mBJ predicts that tetragonal BeLiAs (P4/nmm, #129) (at the lattice parameters of LiBeP) has a calculated E$_{gap}$ of 1.61 eV.
PBE0@PBE predicts that rock-salt CsF (Fm-3m) has a calculated E$_{gap}$ of 8.27 eV. In experiments on it, the band gap is 9.8 eV (NaCl structure).
HSE predicts that tetragonal ordered Mg$_2$Sn$_{0.5}$Si$_{0.5}$ (P4/mmm, #123) has a calculated E$_{gap}$ of 0.24 eV.
HSE predicts that NaCl (under 6 GPa) has a calculated E$_{gap}$ of 7.35 eV. Measurements on NaCl (Fm-3m) at ambient pressure find a band gap of 8.97 eV.